DFT results

Nb4N3 (I4/mmm), dissolved Ge, rich limits set by the pure elements or spontaneous vacancies, ignoring other compounds / RPBE on r2SCAN geometries (remark: the same calculation in r2SCAN missed its lab check) / equilibrium activation energy for diffusion by the Nb vacancy mechanism, relative to its most stable site (Nb-rich limit) 4.31 eV / equilibrium activation energy for diffusion by the Nb vacancy mechanism, relative to its most stable site (N-rich limit) 2.94 eV